dissociation step *CCC(C)O → *CCO + *C2 on the (321) facet of Mo
functional: rev-vdW-DF2
remark: not checked against measurements
reaction energy with each species adsorbed separately: -0.47 eV

Re(0001) with 3.8×10¹⁴ cm⁻² F adsorbed on the terrace, etch step *ReF2 + *F → ReF3(g) (the Re is an adatom, and takes F from the terrace), 1.05 nm^2 surface supercell
functional: r2SCAN+rVV10
remark: not checked against measurements; the open-shell product is less sure
reaction energy to the separated products: 5.17 eV